When the reaction O-H* + Ru(EtCp)2 → O-Ru(EtCp)* + EtCpH (Ru(EtCp)2 = bis(ethylcyclopentadienyl)ruthenium) on hydroxylated ZrO2(-111) in the monoclinic phase, with 4.5 bridging OH/nm² (1.33 nm² cell, gas at 10 Pa) is calculated with transition-state theory on r2SCAN+rVV10 (remark: this method missed its lab check on sticking probabilities; an upper limit), the log10 of the net rate per site in s⁻¹, ignoring competing reactions (150 °C) is -11.5, the log10 of the net rate per site in s⁻¹, ignoring competing reactions (250 °C) is -9.7, the log10 of the net rate per site in s⁻¹, ignoring competing reactions (350 °C) is -8.4 and the log10 of the net rate per site in s⁻¹, ignoring competing reactions (450 °C) is -7.5.

When an N atom (in C4H13N2Si; bonded to 2 C and Si; one of 2 alike) of the adsorbed product of the step Si-H* + SiH(NMe2)3 → Si-SiH(NMe2)2* + HNMe2 on hydrogen-passivated Si(100)-2×1 surface with a single H on every dimer atom (coverage 0.85 per nm²) is calculated with r2SCAN ΔSCF on r2SCAN+rVV10 geometries (remark: not checked against measurements; the product may have lower forms), the core-level N 1s binding-energy shift (relative to N bonded to 2 C and Si in gaseous SiH(NMe2)3) is -0.85 eV, the initial-state part of the N 1s shift (relative to N bonded to 2 C and Si in gaseous SiH(NMe2)3) is 0.71 eV and the final-state (screening) part of the N 1s shift (relative to N bonded to 2 C and Si in gaseous SiH(NMe2)3) is -1.56 eV.